Relaxed structures from a DFT study of interstitial Au at the perfect 60° dislocation in Si (Fd-3m)

They can include metastable forms and reference structures, such as a clean host or a free molecule. Learned potentials proposed many of the starting structures, and made any amorphous part.

The host after the guest has left (Si576), relaxed in r2SCAN:
576
Lattice="18.2425 -18.9558 -1.0481 21.6862 18.9558 0.6063 0 0 15.3992" pbc="T T T"
Si 23.896 -0.357 -0.223
Si 26.058 0.534 -0.208
Si 22.074 -3.529 -0.062
Si 28.586 -3.114 -0.058
Si 17.599 -2.759 -0.071
Si 24.274 -2.697 -0.061
Si 19.848 -16.195 0.018
Si 22.129 -15.391 0.026
Si 20.044 -6.701 0.039
Si 22.252 -5.892 0.031
Si 15.456 -3.605 0.002
Si 30.049 -1.228 0.019
Si 15.565 -15.359 0.074
Si 15.674 -13.032 0.141
Si 22.287 -13.018 0.071
Si 17.873 -12.219 0.09
Si 24.557 -12.24 0.106
Si 17.9 -9.868 0.104
Si 24.598 -9.837 0.097
Si 20.107 -9.062 0.076
Si 26.848 -9.008 0.148
Si 13.487 -6.86 0.144
Si 26.831 -6.559 0.087
Si 15.624 -5.961 0.084
Si 29.063 -5.595 0.125
Si 11.296 -3.198 0.139
Si 13.524 -9.181 0.177
Si 11.327 -9.931 0.342
Si 10.895 -0.947 0.328
Si 9.127 -6.169 0.478
Si 32.092 -2.312 0.502
Si 38.846 -0.419 0.53
Si 6.918 -6.826 0.598
Si 9.144 -3.879 0.586
Si 32.673 -0.083 0.612
Si 34.848 0.568 0.593
Si 5.008 -2.757 0.757
Si 35.049 2.866 0.752
Si 30.786 3.746 0.932
Si 33.009 6.712 0.889
Si 5.456 -0.417 0.972
Si 7.725 0.312 1.037
Si 1.19 0.414 0.982
Si 30.797 6.044 1.003
Si 8.407 2.63 1.133
Si 28.605 9.817 1.129
Si 28.737 2.767 1.199
Si 10.838 3.312 1.337
Si 10.84 5.773 1.288
Si 26.481 6.69 1.272
Si 26.425 9.034 1.273
Si 13.083 9.106 1.305
Si 24.32 13.046 1.348
Si 17.666 5.926 1.426
Si 24.291 5.94 1.389
Si 13.087 6.671 1.351
Si 19.88 6.717 1.424
Si 19.837 9.08 1.4
Si 15.344 9.892 1.375
Si 22.051 9.877 1.373
Si 22.107 12.235 1.399
Si 15.402 12.288 1.385
Si 17.682 13.037 1.423
Si 24.481 15.402 1.423
Si 29.294 0.473 1.54
Si 15.606 2.738 1.486
Si 22.283 2.754 1.529
Si 17.813 3.559 1.503
Si 24.424 3.602 1.49
Si 17.875 15.402 1.485
Si 20.158 16.197 1.488
Si 13.961 -0.456 1.671
Si 20.538 -0.399 1.697
Si 16.095 0.397 1.653
Si 22.725 0.42 1.69
Si 20.913 -2.746 1.849
Si 27.139 -0.294 1.847
Si 18.733 -3.558 1.867
Si 25.412 -3.507 1.939
Si 14.361 -2.811 1.922
Si 16.555 -16.224 1.986
Si 18.787 -15.394 1.959
Si 18.941 -13.033 2.007
Si 21.176 -12.23 1.998
Si 21.215 -9.863 2.002
Si 16.798 -9.091 2.038
Si 23.447 -9.069 2.014
Si 16.732 -6.739 2.009
Si 23.395 -6.694 1.97
Si 18.913 -5.918 1.959
Si 25.62 -5.872 2.005
Si 12.358 -3.926 2.043
Si 27.591 -2.613 2.012
Si 14.597 -12.252 2.081
Si 14.616 -9.921 2.101
Si 27.974 -9.867 2.092
Si 30.219 -6.509 2.093
Si 12.428 -6.21 2.122
Si 10.232 -9.197 2.304
Si 32.536 -5.837 2.253
Si 10.225 -6.893 2.364
Si 32.782 -3.467 2.4
Si 35.1 -2.747 2.409
Si 5.875 -5.992 2.545
Si 8.129 -2.965 2.545
Si 35.642 -0.421 2.517
Si 37.878 0.385 2.505
Si 31.43 0.713 2.49
Si 5.948 -3.661 2.647
Si 34.012 3.64 2.715
Si 10.848 -0.912 2.772
Si 31.809 2.976 2.833
Si 34.078 5.959 2.796
Si 2.225 -0.403 2.91
Si 4.507 0.405 2.942
Si 8.573 -0.679 2.956
Si 4.97 2.749 2.999
Si 29.719 6.774 2.97
Si 29.696 9.082 3.031
Si 7.311 3.482 3.06
Si 7.427 5.881 3.088
Si 27.706 3.529 3.225
Si 27.588 5.893 3.172
Si 9.711 6.64 3.186
Si 25.334 9.873 3.193
Si 11.956 9.982 3.194
Si 25.364 12.211 3.246
Si 12.139 2.637 3.315
Si 14.275 5.902 3.295
Si 16.51 6.711 3.336
Si 23.187 6.733 3.309
Si 16.48 9.092 3.307
Si 23.14 9.081 3.289
Si 18.722 9.871 3.324
Si 18.786 12.239 3.344
Si 21.029 13.034 3.335
Si 18.97 2.759 3.449
Si 25.545 2.794 3.408
Si 14.379 3.514 3.373
Si 21.152 3.565 3.432
Si 21.001 5.923 3.35
Si 21.222 15.393 3.403
Si 23.465 16.213 3.378
Si 12.675 0.313 3.498
Si 17.21 -0.413 3.615
Si 19.375 0.413 3.598
Si 23.859 -0.393 3.673
Si 26.009 0.491 3.721
Si 15.473 -3.6 3.848
Si 22.046 -3.552 3.81
Si 17.615 -2.759 3.785
Si 24.242 -2.736 3.834
Si 19.85 -16.192 3.876
Si 15.506 -15.425 3.927
Si 22.126 -15.387 3.879
Si 22.282 -13.019 3.923
Si 17.853 -12.249 3.944
Si 24.591 -9.855 3.949
Si 20.096 -9.081 3.928
Si 20.033 -6.717 3.891
Si 15.633 -5.955 3.94
Si 22.241 -5.916 3.886
Si 29.063 -3.286 3.933
Si 11.218 -3.015 3.851
Si 15.646 -13.074 3.987
Si 24.551 -12.249 3.956
Si 17.888 -9.889 3.958
Si 26.845 -9.046 4.004
Si 26.828 -6.621 3.951
Si 29.083 -5.725 4.017
Si 13.544 -9.188 4.06
Si 13.509 -6.88 4.05
Si 11.338 -9.912 4.204
Si 31.546 -2.629 4.234
Si 9.136 -6.119 4.316
Si 6.926 -6.789 4.441
Si 9.136 -3.817 4.408
Si 38.887 -0.428 4.416
Si 32.248 -0.336 4.365
Si 34.54 0.41 4.406
Si 5.037 -2.764 4.624
Si 34.971 2.745 4.603
Si 1.197 0.417 4.845
Si 30.811 3.787 4.813
Si 33.022 6.739 4.754
Si 5.559 -0.432 4.864
Si 30.807 6.079 4.876
Si 7.898 0.288 4.975
Si 8.44 2.634 4.993
Si 28.605 9.855 4.977
Si 10.845 5.779 5.14
Si 26.454 6.766 5.066
Si 13.081 9.113 5.146
Si 26.414 9.092 5.092
Si 10.854 3.32 5.194
Si 24.291 5.941 5.224
Si 13.09 6.677 5.196
Si 19.837 9.081 5.248
Si 15.346 9.885 5.225
Si 22.051 9.885 5.219
Si 22.109 12.24 5.249
Si 15.401 12.276 5.233
Si 24.33 13.034 5.199
Si 15.588 2.74 5.33
Si 28.726 2.92 5.263
Si 17.8 3.555 5.348
Si 24.432 3.594 5.31
Si 17.66 5.924 5.273
Si 19.875 6.717 5.269
Si 17.685 13.027 5.277
Si 24.499 15.395 5.283
Si 22.282 2.76 5.362
Si 17.914 15.387 5.364
Si 20.183 16.191 5.355
Si 13.826 -0.497 5.489
Si 20.508 -0.406 5.546
Si 15.988 0.389 5.48
Si 22.666 0.417 5.535
Si 18.723 -3.569 5.729
Si 20.896 -2.753 5.711
Si 27.229 -0.313 5.673
Si 16.535 -16.231 5.84
Si 18.775 -15.401 5.813
Si 23.401 -6.694 5.824
Si 18.912 -5.927 5.813
Si 12.283 -3.751 5.806
Si 25.51 -3.495 5.765
Si 14.36 -2.809 5.757
Si 27.766 -2.627 5.82
Si 18.934 -13.04 5.863
Si 14.599 -12.282 5.936
Si 21.172 -12.235 5.852
Si 21.213 -9.866 5.856
Si 16.796 -9.098 5.891
Si 23.45 -9.073 5.867
Si 16.733 -6.744 5.862
Si 12.382 -6.075 5.939
Si 25.634 -5.874 5.857
Si 14.627 -9.957 5.962
Si 27.972 -9.889 5.951
Si 30.226 -6.583 5.974
Si 32.526 -5.865 6.105
Si 10.237 -9.16 6.152
Si 10.218 -6.857 6.208
Si 32.659 -3.484 6.163
Si 35.021 -2.754 6.218
Si 35.547 -0.428 6.323
Si 37.817 0.384 6.331
Si 31.409 0.641 6.297
Si 5.894 -5.988 6.408
Si 8.196 -2.965 6.42
Si 29.114 0.846 6.39
Si 5.998 -3.653 6.514
Si 34.012 3.618 6.563
Si 34.079 5.942 6.646
Si 31.824 2.929 6.67
Si 2.216 -0.408 6.753
Si 4.474 0.412 6.759
Si 4.969 2.75 6.844
Si 29.706 6.831 6.822
Si 8.781 -0.737 6.914
Si 7.31 3.489 6.903
Si 7.423 5.88 6.936
Si 29.7 9.128 6.88
Si 27.505 6.132 7.023
Si 9.708 6.63 7.04
Si 27.573 3.85 7.062
Si 14.271 5.898 7.147
Si 23.182 6.745 7.142
Si 23.14 9.09 7.132
Si 11.959 9.939 7.062
Si 25.343 9.864 7.056
Si 25.379 12.207 7.103
Si 12.143 2.607 7.176
Si 25.538 2.8 7.231
Si 14.377 3.506 7.227
Si 20.998 5.926 7.195
Si 16.509 6.705 7.189
Si 16.478 9.084 7.159
Si 18.722 9.863 7.177
Si 18.783 12.229 7.198
Si 21.027 13.025 7.189
Si 23.461 16.206 7.228
Si 18.96 2.762 7.291
Si 21.143 3.567 7.266
Si 21.226 15.381 7.265
Si 17.179 -0.412 7.431
Si 12.744 0.287 7.423
Si 19.346 0.413 7.431
Si 23.791 -0.392 7.489
Si 25.932 0.453 7.487
Si 22.074 -3.551 7.645
Si 17.583 -2.757 7.625
Si 19.843 -16.204 7.726
Si 22.125 -15.399 7.731
Si 20.032 -6.72 7.744
Si 22.241 -5.915 7.735
Si 15.445 -3.602 7.702
Si 24.284 -2.726 7.652
Si 15.489 -15.439 7.787
Si 15.636 -13.089 7.849
Si 22.281 -13.028 7.775
Si 17.842 -12.254 7.797
Si 24.552 -12.256 7.81
Si 17.883 -9.894 7.81
Si 24.592 -9.859 7.802
Si 20.093 -9.083 7.78
Si 13.49 -6.849 7.846
Si 26.832 -6.622 7.806
Si 15.625 -5.956 7.785
Si 29.079 -3.278 7.817
Si 11.298 -3.193 7.841
Si 13.533 -9.167 7.88
Si 26.845 -9.049 7.858
Si 29.087 -5.728 7.873
Si 11.335 -9.901 8.048
Si 10.899 -0.943 8.031
Si 31.544 -2.638 8.079
Si 9.128 -6.161 8.186
Si 32.247 -0.345 8.214
Si 6.919 -6.816 8.31
Si 9.146 -3.872 8.29
Si 38.839 -0.428 8.253
Si 34.526 0.388 8.26
Si 5.019 -2.762 8.459
Si 34.954 2.722 8.456
Si 30.79 3.817 8.62
Si 33.02 6.75 8.592
Si 5.468 -0.421 8.675
Si 7.733 0.31 8.739
Si 1.187 0.404 8.696
Si 30.806 6.101 8.708
Si 29.043 0.89 8.846
Si 8.411 2.627 8.834
Si 28.601 9.829 8.849
Si 28.623 3.138 8.978
Si 10.841 3.309 9.039
Si 10.84 5.768 8.991
Si 26.429 6.783 8.999
Si 13.083 9.093 9.011
Si 26.401 9.101 8.991
Si 24.327 13.03 9.047
Si 24.393 3.62 9.111
Si 17.665 5.929 9.128
Si 24.266 5.959 9.063
Si 13.089 6.663 9.054
Si 19.881 6.716 9.121
Si 19.838 9.078 9.1
Si 15.345 9.877 9.079
Si 22.054 9.874 9.073
Si 22.11 12.229 9.1
Si 15.398 12.267 9.088
Si 17.677 13.025 9.126
Si 24.496 15.388 9.125
Si 15.603 2.741 9.186
Si 22.257 2.763 9.202
Si 17.81 3.562 9.203
Si 17.854 15.391 9.192
Si 20.147 16.188 9.194
Si 13.96 -0.454 9.375
Si 20.482 -0.403 9.393
Si 27.142 -0.265 9.435
Si 16.093 0.4 9.356
Si 22.647 0.425 9.38
Si 20.878 -2.751 9.528
Si 18.708 -3.57 9.557
Si 25.508 -3.472 9.61
Si 14.356 -2.811 9.625
Si 16.527 -16.24 9.692
Si 18.767 -15.402 9.659
Si 18.933 -13.04 9.71
Si 21.171 -12.232 9.699
Si 21.215 -9.863 9.704
Si 16.781 -9.109 9.74
Si 23.451 -9.064 9.716
Si 16.719 -6.755 9.711
Si 23.405 -6.684 9.672
Si 18.899 -5.929 9.659
Si 25.636 -5.855 9.702
Si 12.355 -3.927 9.747
Si 27.755 -2.575 9.67
Si 14.564 -12.282 9.781
Si 14.598 -9.947 9.802
Si 27.972 -9.887 9.805
Si 30.223 -6.572 9.833
Si 12.426 -6.211 9.825
Si 10.227 -9.196 10.012
Si 32.524 -5.863 9.959
Si 32.645 -3.486 10.021
Si 31.153 0.665 10.021
Si 10.224 -6.892 10.072
Si 35.004 -2.756 10.075
Si 35.508 -0.428 10.19
Si 37.788 0.379 10.185
Si 5.874 -5.989 10.256
Si 8.133 -2.964 10.251
Si 5.953 -3.66 10.355
Si 33.941 3.585 10.396
Si 10.852 -0.912 10.477
Si 31.737 2.879 10.48
Si 34.043 5.911 10.487
Si 2.238 -0.411 10.609
Si 4.516 0.401 10.642
Si 8.577 -0.679 10.66
Si 4.975 2.745 10.7
Si 29.709 6.762 10.69
Si 29.698 9.074 10.747
Si 7.313 3.477 10.762
Si 7.427 5.874 10.792
Si 27.531 6.013 10.91
Si 9.71 6.628 10.893
Si 11.958 9.944 10.918
Si 25.325 9.885 10.928
Si 12.142 2.637 11.019
Si 25.472 2.857 11.033
Si 27.603 3.689 10.996
Si 14.277 5.902 11.002
Si 16.513 6.712 11.044
Si 23.182 6.727 11.009
Si 16.479 9.094 11.018
Si 23.137 9.076 10.993
Si 18.725 9.867 11.028
Si 18.785 12.234 11.047
Si 25.36 12.219 10.964
Si 21.03 13.026 11.037
Si 18.968 2.757 11.149
Si 14.383 3.514 11.078
Si 21.151 3.565 11.127
Si 20.995 5.922 11.053
Si 21.228 15.384 11.097
Si 23.472 16.203 11.074
Si 12.678 0.313 11.203
Si 17.2 -0.421 11.322
Si 23.82 -0.36 11.321
Si 19.363 0.409 11.311
Si 25.946 0.567 11.285
Si 24.203 -2.697 11.444
Si 15.461 -3.618 11.548
Si 22.024 -3.542 11.465
Si 17.602 -2.77 11.482
Si 19.851 -16.194 11.565
Si 15.464 -15.438 11.624
Si 22.127 -15.385 11.574
Si 22.285 -13.016 11.62
Si 17.838 -12.256 11.643
Si 24.595 -9.845 11.65
Si 20.092 -9.08 11.627
Si 20.031 -6.717 11.588
Si 15.612 -5.981 11.64
Si 22.237 -5.902 11.576
Si 11.22 -3.015 11.557
Si 15.626 -13.088 11.685
Si 24.553 -12.243 11.656
Si 17.881 -9.896 11.657
Si 26.846 -9.032 11.707
Si 26.832 -6.6 11.652
Si 29.074 -5.695 11.722
Si 29.053 -3.235 11.667
Si 13.502 -9.241 11.758
Si 13.487 -6.92 11.75
Si 11.291 -10.001 11.899
Si 31.511 -2.625 11.932
Si 9.136 -6.119 12.022
Si 32.036 -0.307 12.013
Si 6.927 -6.793 12.149
Si 9.138 -3.817 12.115
Si 38.863 -0.426 12.075
Si 34.4 0.413 12.082
Si 5.035 -2.76 12.326
Si 34.914 2.726 12.294
Si 32.938 6.623 12.444
Si 1.183 0.417 12.521
Si 30.634 3.496 12.488
Si 5.563 -0.431 12.565
Si 30.721 5.864 12.563
Si 7.901 0.289 12.677
Si 8.443 2.634 12.695
Si 28.604 9.85 12.688
Si 28.505 2.509 12.828
Si 10.847 5.777 12.846
Si 26.446 6.775 12.837
Si 26.41 9.099 12.834
Si 10.857 3.319 12.898
Si 24.284 5.939 12.932
Si 13.093 6.673 12.908
Si 13.085 9.107 12.866
Si 15.344 9.899 12.937
Si 22.052 9.874 12.926
Si 24.326 13.037 12.912
Si 15.594 2.736 13.035
Si 24.426 3.594 13.011
Si 17.663 5.92 12.98
Si 19.879 6.712 12.978
Si 19.837 9.076 12.953
Si 22.109 12.233 12.952
Si 15.395 12.298 12.952
Si 17.682 13.034 12.975
Si 17.888 15.398 13.023
Si 24.498 15.396 12.988
Si 20.166 16.191 13.028
Si 22.277 2.765 13.066
Si 17.808 3.551 13.056
Si 13.828 -0.504 13.195
Si 27.318 0.191 13.192
Si 15.99 0.383 13.189
Si 22.697 0.429 13.237
Si 27.609 -2.323 13.341
Si 20.531 -0.4 13.25
Si 18.726 -3.57 13.42
Si 25.437 -3.345 13.368
Si 20.901 -2.749 13.394
Si 16.545 -16.218 13.521
Si 18.784 -15.392 13.499
Si 21.184 -12.217 13.547
Si 23.426 -6.635 13.515
Si 18.907 -5.93 13.509
Si 25.66 -5.762 13.532
Si 12.284 -3.765 13.507
Si 14.36 -2.818 13.46
Si 18.946 -13.027 13.554
Si 14.557 -12.32 13.631
Si 21.23 -9.841 13.551
Si 16.778 -9.114 13.586
Si 23.468 -9.031 13.562
Si 16.725 -6.756 13.559
Si 12.375 -6.093 13.638
Si 14.604 -9.989 13.657
Si 27.975 -9.869 13.652
Si 30.226 -6.525 13.676
Si 10.227 -9.195 13.844
Si 32.528 -5.795 13.827
Si 10.214 -6.885 13.904
Si 32.721 -3.391 13.865
Si 35.066 -2.727 13.901
Si 35.548 -0.389 13.972
Si 37.823 0.394 13.993
Si 5.89 -5.983 14.108
Si 8.192 -2.963 14.122
Si 31.329 0.396 14.148
Si 5.994 -3.65 14.216
Si 33.901 3.523 14.26
Si 34.026 5.865 14.338
Si 2.204 -0.401 14.436
Si 31.68 2.755 14.388
Si 4.467 0.416 14.45
Si 4.97 2.754 14.54
Si 29.712 6.758 14.501
Si 8.777 -0.737 14.616
Si 7.311 3.495 14.601
Si 7.426 5.888 14.635
Si 29.698 9.071 14.569
Si 27.642 3.607 14.728
Si 27.56 5.946 14.706
Si 9.711 6.643 14.74
Si 23.143 9.078 14.842
Si 25.341 9.868 14.781
Si 11.96 9.973 14.767
Si 25.376 12.211 14.817
Si 12.144 2.604 14.877
Si 14.38 3.502 14.93
Si 14.274 5.893 14.852
Si 21.004 5.92 14.906
Si 16.509 6.706 14.891
Si 23.191 6.728 14.862
Si 16.478 9.088 14.862
Si 18.72 9.867 14.877
Si 18.782 12.234 14.895
Si 21.024 13.027 14.886
Si 21.211 15.386 14.948
Si 23.448 16.214 14.919
Si 18.976 2.757 15
Si 25.507 2.826 14.976
Si 21.161 3.561 14.985
Si 17.197 -0.415 15.136
Si 12.742 0.284 15.123
Si 19.371 0.408 15.14
